Simulation summary

With r2SCAN, we obtain for LaMgPd2Ga (I-4m2) a volume of 20.4 Å³/atom.
With r2SCAN+rVV10, we obtain for SbPO2Cl6 (P21/c, no. 14) a volume of 24.5 Å³/atom.
With r2SCAN, we obtain for Y5CN4 (R-3m, no. 166) a volume of 15.1 Å³/atom.
With r2SCAN, we obtain for CaAg3In2 (P63/mmc, no. 194) a volume of 21.7 Å³/atom.
Calculations on MgTiPd (P4/nmm) with r2SCAN yield a volume of 17.1 Å³/atom.
Calculations on Ca2ZnSn3 (P63/mmc, no. 194) with r2SCAN yield a volume of 27.6 Å³/atom.
With r2SCAN, we obtain for CaFeCuC (P4/nmm, no. 129) a volume of 14.5 Å³/atom.
Calculations on BaZnAlF7 (P21/c, no. 14) with r2SCAN yield a volume of 12.7 Å³/atom.
With r2SCAN, we obtain for Hg9(AsO4)4 (R3c) a volume of 15.3 Å³/atom.
With r2SCAN+rVV10, we obtain for Tl2PbPo2 (R-3m, no. 166) a volume of 35.8 Å³/atom.
Calculations on CsAuS3 (C2/c, no. 15) with r2SCAN+rVV10 yield a volume of 28.1 Å³/atom.
With r2SCAN, we obtain for Mn2Ni3Pd3 (Pmmm, no. 47) a volume of 13.1 Å³/atom.
Calculations on Na3Hg2RhO6 (C2/m) with r2SCAN yield a volume of 12.8 Å³/atom.
Calculations on La6CoIrPt2 (R3, no. 146) with r2SCAN yield a volume of 30.5 Å³/atom.
Calculations on Ag3Bi3SnSe8 (R-3m, no. 166) with r2SCAN+rVV10 yield a volume of 25.5 Å³/atom.
Calculations on HfCo4Ga (F-43m, no. 216) with r2SCAN yield a volume of 12.9 Å³/atom.